Calculated properties

1. β-Ga2O3 [C2/m, monoclinic], Pd dopant on a Ga site, octahedral Ga site, +1 charge state, free-carrier scattering neglected, defect concentration 1×10²⁰ cm⁻³: r2SCAN + T-matrix and Boltzmann transport (remark: this method missed its lab check on dopants that give free carriers; the defect's scattering is probably a little low) ⟨τ_ph-def⁻¹⟩ at 1.5 THz 0.66 ns⁻¹, ⟨τ_ph-def⁻¹⟩ at 2 THz 2.5 ns⁻¹, ⟨τ_ph-def⁻¹⟩ at 3 THz 9.4 ns⁻¹, ⟨τ_ph-def⁻¹⟩ at 4 THz 29 ns⁻¹, ⟨τ_ph-def⁻¹⟩ at 6 THz 39 ns⁻¹
2. 4H-SiC, La dopant on a C site, polytype 4H, h site of the C sublattice, charge q = +3, relaxed geometry with off-site La, free-carrier scattering omitted, defect density 1e20/cm³: PBEsol (partly with r2SCAN force constants) + T-matrix and Boltzmann transport (remark: the same calculation in r2SCAN missed its lab check on dopants that give free carriers; the defect's scattering is probably a little low; from a small supercell, whose images affect the defect strongly) ⟨τ_ph-def⁻¹⟩ at 2 THz 12 ns⁻¹, ⟨τ_ph-def⁻¹⟩ at 3 THz 390 ns⁻¹, ⟨τ_ph-def⁻¹⟩ at 4 THz 290 ns⁻¹, ⟨τ_ph-def⁻¹⟩ at 6 THz 140 ns⁻¹, ⟨τ_ph-def⁻¹⟩ at 8 THz 220 ns⁻¹, ⟨τ_ph-def⁻¹⟩ at 12 THz 200 ns⁻¹
3. beta-Si3N4, Bi dopant on a Si site, q = -1, Bi relaxed off-site to a vacancy–interstitial-like geometry, no electron–phonon scattering, defect density 1e20 cm⁻³: r2SCAN + T-matrix and Boltzmann transport (remark: this method missed its lab check on dopants that give free carriers; the defect's scattering is probably a little low; this method makes the pure crystal's conductivity far too high) ⟨τ_ph-def⁻¹⟩ at 2 THz 35 ns⁻¹, ⟨τ_ph-def⁻¹⟩ at 3 THz 110 ns⁻¹, ⟨τ_ph-def⁻¹⟩ at 4 THz 200 ns⁻¹, ⟨τ_ph-def⁻¹⟩ at 6 THz 140 ns⁻¹, ⟨τ_ph-def⁻¹⟩ at 8 THz 200 ns⁻¹, ⟨τ_ph-def⁻¹⟩ at 12 THz 170 ns⁻¹
4. bixbyite In2O3, Li dopant on an In site, In site with C2 point symmetry, q = +1, N_unpaired = 1, no scattering by free carriers, 1×10²⁰ defects per cm³: HSE06 (partly with r2SCAN force constants) + T-matrix and Boltzmann transport (remark: the same calculation in r2SCAN missed its lab check on dopants that give free carriers; the defect's scattering is probably a little low; leaves out scattering by the defect's spin or reorientation; rough, as an atom is too loosely held to be harmonic) ⟨τ_ph-def⁻¹⟩ at 0.5 THz 0.12 ns⁻¹, ⟨τ_ph-def⁻¹⟩ at 1 THz 2.0 ns⁻¹, ⟨τ_ph-def⁻¹⟩ at 1.5 THz 11 ns⁻¹, ⟨τ_ph-def⁻¹⟩ at 2 THz 36 ns⁻¹, ⟨τ_ph-def⁻¹⟩ at 3 THz 110 ns⁻¹, ⟨τ_ph-def⁻¹⟩ at 4 THz 130 ns⁻¹
5. zinc-blende BP [F-43m], F on P's site, charge -1, 1 unpaired electron, F relaxed off the site, no free-carrier scattering, 1e20 defects/cm³: r2SCAN + T-matrix and Boltzmann transport (remark: this method missed its lab check on dopants that give free carriers; leaves out scattering by the defect's spin or reorientation) ⟨τ_ph-def⁻¹⟩ at 1.5 THz 0.20 ns⁻¹, ⟨τ_ph-def⁻¹⟩ at 2 THz 0.65 ns⁻¹, ⟨τ_ph-def⁻¹⟩ at 3 THz 3.9 ns⁻¹, ⟨τ_ph-def⁻¹⟩ at 4 THz 26 ns⁻¹, ⟨τ_ph-def⁻¹⟩ at 6 THz 110 ns⁻¹, ⟨τ_ph-def⁻¹⟩ at 8 THz 140 ns⁻¹
6. ZnInGaO4 [R3m, rhombohedral], Gd dopant on a Zn site, ordered model, q = +1, n_def = 1×10²⁰ cm⁻³, without phonon-carrier scattering: HSE06 (partly with r2SCAN force constants) + T-matrix and Boltzmann transport (remark: the same calculation in r2SCAN missed its lab check on dopants that give free carriers; the defect's scattering is probably a little low; the real, disordered material conducts heat much less well) ⟨τ_ph-def⁻¹⟩ at 0.5 THz 0.079 ns⁻¹, ⟨τ_ph-def⁻¹⟩ at 1 THz 1.7 ns⁻¹, ⟨τ_ph-def⁻¹⟩ at 1.5 THz 25 ns⁻¹, ⟨τ_ph-def⁻¹⟩ at 2 THz 100 ns⁻¹, ⟨τ_ph-def⁻¹⟩ at 3 THz 63 ns⁻¹, ⟨τ_ph-def⁻¹⟩ at 4 THz 53 ns⁻¹
7. diamond (C), substitutional Bi, charge state q = 0, spin S = 1/2, defect density 1×10²⁰ cm⁻³: r2SCAN + T-matrix and Boltzmann transport (remark: this method missed its lab check; leaves out scattering by the defect's spin or reorientation) ⟨τ_ph-def⁻¹⟩ at 4 THz 1800 ns⁻¹, ⟨τ_ph-def⁻¹⟩ at 6 THz 52 ns⁻¹, ⟨τ_ph-def⁻¹⟩ at 8 THz 49 ns⁻¹, ⟨τ_ph-def⁻¹⟩ at 12 THz 86 ns⁻¹, ⟨τ_ph-def⁻¹⟩ at 16 THz 130 ns⁻¹, ⟨τ_ph-def⁻¹⟩ at 24 THz 130 ns⁻¹
8. ZnO, interstitial N atom, charge state +1, 2 unpaired electrons, free-carrier scattering neglected, defect concentration 1 × 10²⁰ cm⁻³: r2SCAN + T-matrix and Boltzmann transport (remark: this method missed its lab check on dopants that give free carriers; the defect's scattering is probably a little low; leaves out scattering by the defect's spin or reorientation; the longest shear waves are probably too slow; rough, as an atom is too loosely held to be harmonic) ⟨τ_ph-def⁻¹⟩ at 0.5 THz 0.024 ns⁻¹, ⟨τ_ph-def⁻¹⟩ at 1 THz 0.32 ns⁻¹
9. AlSb, Cl dopant on a Sb site, zero net charge, vacancy-interstitial-type complex with chlorine off-center, concentration 1x10^20 cm^-3: PBEsol (partly with r2SCAN force constants) + T-matrix and Boltzmann transport (remark: the same calculation in r2SCAN missed its lab check; rough, as a distortion around the defect is nearly unstable) ⟨τ_ph-def⁻¹⟩ at 0.5 THz 0.49 ns⁻¹, ⟨τ_ph-def⁻¹⟩ at 1 THz 13 ns⁻¹, ⟨τ_ph-def⁻¹⟩ at 1.5 THz 73 ns⁻¹, ⟨τ_ph-def⁻¹⟩ at 2 THz 95 ns⁻¹, ⟨τ_ph-def⁻¹⟩ at 3 THz 120 ns⁻¹